H₂OZn (space group Pna2₁) / r2SCAN / crystal density: 3.49 g/cc / cohesive energy E_c: 3.03 eV/atom
B₂La₃Ni₁₃ (space group P6/mmm) / r2SCAN / crystal density: 8.35 g/cc / energy above the convex hull of competing phases: 5 meV/atom / cohesive energy E_c: 5.03 eV/atom / total DOS at the Fermi energy: 0.47 per eV per atom
B₆O₁₂W (space group R-3) / r2SCAN / crystal density: 3.62 g/cc / energy above the convex hull of competing phases: 51 meV/atom / cohesive energy E_c: 6.61 eV/atom
ScGaGe2 (space group Cmcm) / r2SCAN / crystal density: 5.82 g/cc / cohesive energy E_c: 4.06 eV/atom / total DOS at the Fermi energy: 0.395 per eV per atom
Al₃Sc₂W (space group Cmcm) / r2SCAN / crystal density: 5.44 g/cc / energy above the convex hull of competing phases: 26 meV/atom / cohesive energy E_c: 4.87 eV/atom / total DOS at the Fermi energy: 0.48 per eV per atom
BeS₂Zn (space group I-42d) / r2SCAN / crystal density: 3.42 g/cc / energy above the convex hull of competing phases: 13 meV/atom / cohesive energy E_c: 3.88 eV/atom
MoO₃ (space group Pc) / r2SCAN+U / crystal density: 4.10 g/cc; vs observed: MoO3 (orthorhombic, Pnma): density 4.692 g/cm³
AlCdCuTe₃ (space group Cm) / r2SCAN+rVV10 / crystal density: 5.52 g/cc / energy above the convex hull of competing phases: 16 meV/atom / cohesive energy E_c: 3.21 eV/atom
Pt₄Tc (space group I4/m) / r2SCAN / crystal density: 19.45 g/cc / cohesive energy E_c: 5.91 eV/atom / total DOS at the Fermi energy: 0.811 per eV per atom
BiSc₃Si₃Zr (space group Cmcm) / r2SCAN+rVV10 / crystal density: 5.42 g/cc / energy above the convex hull of competing phases: 98 meV/atom / cohesive energy E_c: 5.27 eV/atom / total DOS at the Fermi energy: 0.53 per eV per atom
GeNd₂NiO₆ (space group P2₁/c) / r2SCAN / crystal density: 7.44 g/cc / energy above the convex hull of competing phases: -7 meV/atom
Sc14Al5Hf2N12 (space group Pmma) / r2SCAN / crystal density: 4.82 g/cc / cohesive energy E_c: 6.05 eV/atom / total DOS at the Fermi energy: 0.18 per eV per atom